Crystal & Symmetry & Method & Formation energy [eV atom⁻¹] \\
\hline
ZnMgSrGe$_2$ & I$\bar{4}$m2 & r2SCAN+SOC & -0.47 \\